Simulation summary

Q: What does r2SCAN+rVV10 give for C₃H₉N₃O₂ (space group P2₁2₁2₁, #19)?
A: The m*_DOS (electrons) is 4.9 mₑ, the effective density of states in the conduction band at 300 K is 2.7e+20 per cm³, the spacing of the two lowest CBs is 0.00 eV, the hole eff. mass is 5.9 mₑ, the valence-band density-of-states effective mass is 7.6 mₑ and the effective DOS Nv (T = 300 K) is 5.3e+20 per cm³.

Q: What does r²SCAN give for Na₃PdRh₃O₈ (space group R3̄m, #166)?
A: The m*_DOS (electrons) is 3.6 mₑ, the effective density of states in the conduction band at 300 K is 1.7e+20 per cm³, the spacing of the two lowest CBs is 0.29 eV, the hole eff. mass is 7.4 mₑ, the valence-band density-of-states effective mass is 16 mₑ and the effective DOS Nv (T = 300 K) is 1.6e+21 per cm³.

Q: What does r²SCAN give for NaLaMgH6 (space group P3)?
A: The m*_DOS (electrons) is 4.9 mₑ, the effective density of states in the conduction band at 300 K is 2.8e+20 per cm³, the spacing of the two lowest CBs is 0.30 eV, the hole eff. mass is 0.93 mₑ, the valence-band density-of-states effective mass is 3.5 mₑ and the effective DOS Nv (T = 300 K) is 1.7e+20 per cm³.

Q: What does r2SCAN+U give for Mn₄CrO₈ (space group C2/m, #12)?
A: The m*_DOS (electrons) is 1.6 mₑ, the effective density of states in the conduction band at 300 K is 4.9e+19 per cm³, the energy offset of the next same-spin conduction band is 0.60 eV, the hole eff. mass is 1.7 mₑ, the valence-band density-of-states effective mass is 1.8 mₑ and the effective DOS Nv (T = 300 K) is 5.9e+19 per cm³.

Task: estimate the r²SCAN result for BeP (space group C2/m).
Answer: m*_DOS (electrons) 0.63 mₑ, effective density of states in the conduction band at 300 K 1.3e+19 per cm³, spacing of the two lowest CBs 3.18 eV, hole eff. mass 0.38 mₑ, valence-band density-of-states effective mass 0.96 mₑ and effective DOS Nv (T = 300 K) 2.4e+19 per cm³

Task: estimate the r2SCAN+rVV10 result for C₁₉H₁₄N₂O₃ (space group P1̄, #2).
Answer: m*_DOS (electrons) 8.5 mₑ, effective density of states in the conduction band at 300 K 6.2e+20 per cm³, spacing of the two lowest CBs 0.02 eV, hole eff. mass 13 mₑ, valence-band density-of-states effective mass 9.1 mₑ and effective DOS Nv (T = 300 K) 6.9e+20 per cm³

Task: estimate the r2SCAN+rVV10 result for POCl2F (space group P21/c).
Answer: m*_DOS (electrons) 0.95 mₑ, effective density of states in the conduction band at 300 K 2.3e+19 per cm³, spacing of the two lowest CBs 0.41 eV, hole eff. mass 13 mₑ, valence-band density-of-states effective mass 14 mₑ and effective DOS Nv (T = 300 K) 1.3e+21 per cm³

Task: estimate the r²SCAN result for PrSeF (space group P4/nmm).
Answer: m*_DOS (electrons) 0.45 mₑ, effective density of states in the conduction band at 300 K 7.6e+18 per cm³, spacing of the two lowest CBs 1.35 eV, hole eff. mass 0.55 mₑ, valence-band density-of-states effective mass 1.6 mₑ and effective DOS Nv (T = 300 K) 5e+19 per cm³

Q: What does r2SCAN+U give for LaBi3Ni4O12 (space group P1)?
A: The m*_DOS (electrons) is 7.0 mₑ, the effective density of states in the conduction band at 300 K is 4.6e+20 per cm³, the energy offset of the next same-spin conduction band is 0.06 eV, the ΔE from CBM to opposite-spin CBM is 0.01 eV, the hole eff. mass is 7.7 mₑ and the valence-band density-of-states effective mass is 8.0 mₑ.

Task: estimate the r2SCAN+U result for K₃VSi₂O₇ (space group Cmcm, #63).
Answer: m*_DOS (electrons) 7.7 mₑ, effective density of states in the conduction band at 300 K 5.4e+20 per cm³, energy offset of the next same-spin conduction band 0.00 eV, hole eff. mass 9.1 mₑ, valence-band density-of-states effective mass 6.7 mₑ and effective DOS Nv (T = 300 K) 4.3e+20 per cm³

Q: What does r2SCAN+rVV10 give for Ba₂LaGaTe₅ (space group P1̄, #2)?
A: The m*_DOS (electrons) is 0.62 mₑ, the effective density of states in the conduction band at 300 K is 1.2e+19 per cm³, the spacing of the two lowest CBs is 0.26 eV, the hole eff. mass is 0.57 mₑ, the valence-band density-of-states effective mass is 0.72 mₑ and the effective DOS Nv (T = 300 K) is 1.5e+19 per cm³.

Task: estimate the r²SCAN result for TiSnGeO₆ (space group P3̄1c, #163).
Answer: m*_DOS (electrons) 1.6 mₑ, effective density of states in the conduction band at 300 K 5.3e+19 per cm³, spacing of the two lowest CBs 0.39 eV, hole eff. mass 2.4 mₑ, valence-band density-of-states effective mass 7.3 mₑ and effective DOS Nv (T = 300 K) 5e+20 per cm³